Simulation summary

TiTaFe2 (P4/mmm) was studied in r²SCAN, where its states at the Fermi level per eV per atom of its element (Ti 3d) equals 0.35, its states at the Fermi level per eV per atom of its element (Ta 5d) equals 0.48 and its states at the Fermi level per eV per atom of its element (Fe 3d) equals 0.46.